First-principles data

Formula & Symmetry & System & Method & Result \\
\hline
La4ThSbTe4 & I4/m & spin-orbit: if heavy & Eliashberg theory (on r2SCAN's linear response, with PBEsol's spin-orbit correction) & intrinsic coherence length ξ0 (r²SCAN, SOC-corrected where applicable) 2395 nm; r2SCAN λ⟨ω²⟩ with spin-orbit correction where applied 46 meV² \\
Hf3NbC4 & R-3m & - & Eliashberg theory (on r2SCAN's linear response, with PBEsol's spin-orbit correction) & intrinsic coherence length ξ0 (r²SCAN, SOC-corrected where applicable) 139 nm; r2SCAN λ⟨ω²⟩ with spin-orbit correction where applied 1118 meV²; ω_log 29.9 meV \\
PdAuPb4 & P4/nbm & spin-orbit: if heavy & Eliashberg theory (on r2SCAN's linear response, with PBEsol's spin-orbit correction) & intrinsic coherence length ξ0 (r²SCAN, SOC-corrected where applicable) 139 nm; superconducting gap variation across the Fermi surface (r2SCAN, SOC-corrected where applicable) 19 %; twice the first moment of the Eliashberg function α²F(ω) 35.9 meV² \\
Sn₃Ba & P6₃/mmc & - & Eliashberg theory (on r2SCAN's linear response, with PBEsol's spin-orbit correction) & intrinsic coherence length ξ0 (r²SCAN, SOC-corrected where applicable) 310 nm; r2SCAN λ⟨ω²⟩ with spin-orbit correction where applied 54 meV²; logarithmic average phonon frequency ω_log in r2SCAN, including any spin-orbit correction 7.1 meV \\
Sn₃GaBa₂ & P3m1 & spin-orbit: if heavy & Eliashberg theory (on r2SCAN's linear response, with PBEsol's spin-orbit correction) & intrinsic coherence length ξ0 (r²SCAN, SOC-corrected where applicable) 94 nm; superconducting gap variation across the Fermi surface (r2SCAN, SOC-corrected where applicable) 56 %; r2SCAN λ⟨ω²⟩ with spin-orbit correction where applied 56 meV² \\
La3SnN & Pm-3m & - & Eliashberg theory (on r2SCAN's linear response, with PBEsol's spin-orbit correction) & intrinsic coherence length ξ0 (r²SCAN, SOC-corrected where applicable) 238 nm; r2SCAN λ⟨ω²⟩ with spin-orbit correction where applied 171 meV²; logarithmic average phonon frequency ω_log in r2SCAN, including any spin-orbit correction 11.4 meV \\
La4Ga2Sn5 & C2/m & spin-orbit: if heavy & Eliashberg theory (on r2SCAN's linear response, with PBEsol's spin-orbit correction) & intrinsic coherence length ξ0 (r²SCAN, SOC-corrected where applicable) 200 nm; r2SCAN λ⟨ω²⟩ with spin-orbit correction where applied 62 meV² \\
ZnAuNb₃ & I4mm & spin-orbit: if heavy & Eliashberg theory (on r2SCAN's linear response, with PBEsol's spin-orbit correction) & intrinsic coherence length ξ0 (r²SCAN, SOC-corrected where applicable) 561 nm; r2SCAN λ⟨ω²⟩ with spin-orbit correction where applied 162 meV² \\
Au₂PdY & P4/mmm & spin-orbit: if heavy & Eliashberg theory (on r2SCAN's linear response, with PBEsol's spin-orbit correction) & intrinsic coherence length ξ0 (r²SCAN, SOC-corrected where applicable) 390 nm; r2SCAN λ⟨ω²⟩ with spin-orbit correction where applied 42 meV² \\
ordered Ta₀.₇₅Nb₀.₂₅C & Cmmm & - & Eliashberg theory (on r2SCAN's linear response, with PBEsol's spin-orbit correction) & intrinsic coherence length ξ0 (r²SCAN, SOC-corrected where applicable) 49 nm; r2SCAN λ⟨ω²⟩ with spin-orbit correction where applied 1246 meV²; logarithmic average phonon frequency ω_log in r2SCAN, including any spin-orbit correction 21.5 meV \\
NbHf₄C₄ & I4/m & - & Eliashberg theory (on r2SCAN's linear response, with PBEsol's spin-orbit correction) & intrinsic coherence length ξ0 (r²SCAN, SOC-corrected where applicable) 107 nm; logarithmic average phonon frequency ω_log in r2SCAN, including any spin-orbit correction 27.3 meV \\
Rh₃Hf₇ & P4/mmm & spin-orbit: if heavy & Eliashberg theory (on r2SCAN's linear response, with PBEsol's spin-orbit correction) & intrinsic coherence length ξ0 (r²SCAN, SOC-corrected where applicable) 72 nm; superconducting gap variation across the Fermi surface (r2SCAN, SOC-corrected where applicable) 77 %; twice the first moment of the Eliashberg function α²F(ω) 125 meV² \\